Simulation summary

Crystal; Symmetry; System; Method; Result; experimental value
Hf2NNbP2; R3m; -; DFT (r2SCAN); "volumetric mass density 9.65 g cm⁻³; E_compound − E_competing phases 66 meV per atom; cohesive energy 6.54 eV per atom; DOS at EF 0.05 per eV per atom"; -
HgMg2Te3; I-4m2; -; r2SCAN+rVV10; "volumetric mass density 5.17 g cm⁻³; cohesive energy 2.71 eV per atom"; -
CaBiO2Br; Cmcm; -; DFT (r2SCAN); average volume per atom 19.8 Å³/atom; -
CaFHO; P213; -; PBE0; average volume per atom 11.6 Å³/atom; -
Nb2C; P-3m1; -; PET-OMAD, quasi-harmonic to first order (on a structure that the potential relaxed and DFT didn't); "direction-averaged linear CTE at 300 K (MLIP) 4.9 ppm/K; mean linear thermal expansion coefficient from 300 to 1000 K predicted by a machine-learning potential 5.6 ppm/K; MLIP-predicted mode-averaged Gruneisen parameter at T = 300 K 1.15; a-axis CTE at 300 K (MLIP) 5.9 ppm/K; linear thermal expansivity parallel to b at T = 300 K (machine-learned force field) 5.9 ppm/K; MLIP-predicted c-axis CTE at 300 K 2.9 ppm/K"; Nb2C (phase not stated): linear thermal expansion coefficient 8.7 10⁻⁶/K, linear thermal expansion coefficient 8.7 10⁻⁶/K (along c)
LaPa3O9; P3m1; temperature: 300; DFT (r2SCAN); "four-phonon contribution to the total scattering rate of heat-carrying phonons at 300 K (BTE, r2SCAN) 4 %; phonon MFP at 50% of cumulative κL at 300 K from the Boltzmann transport equation with r2SCAN 21.7 nm"; -
AlPdTi6; Pm-3; -; r2SCAN+rVV10; average volume per atom 16.2 Å³/atom; -
Ce2N2Te; I4/mmm; temperature: 300; Boltzmann equation in r2SCAN; r²SCAN-calculated mean κph at 300 K 8.3 W m-1 K-1; -